DFT results

MoO(CH2CHCH2)/Mo(111) adsorption system / optB88-vdW//rev-vdW-DF2 (remark: the same calculation in rev-vdW-DF2 missed its lab check) / E_f (vs. Mo(s), CH4(g), H2O(g), H2(g)) 0.07 eV
InGaZnO4 in the amorphous phase, O atom (bonded to 1 In, 1 Ga and 2 Zn; 3.60 Å from the defect) at interstitial H (charge +1; as a hydroxyl; nearest metals In at 2.4 Å, Zn at 2.5 Å, Zn at 2.6 Å, In at 2.6 Å and Ga at 2.7 Å) / LAK on r²SCAN geometries (remark: such values missed their lab check; a learned potential made the glass) / electric quadrupole coupling constant C_Q of the O-17 nucleus 2.94 MHz